Computed values

| Crystal | Space group | Theory | Remark | Formation energy referenced to the Pm-3m phases of Fe$_{3}$W and Ni$_{3}$W [meV atom⁻¹] |
|---|---|---|---|---|
| FeNi$_{2}$W | P4/mmm | hybrid DFT (HSE06) | doubtful: it includes the strain energy of another functional's geometry | 62.97 |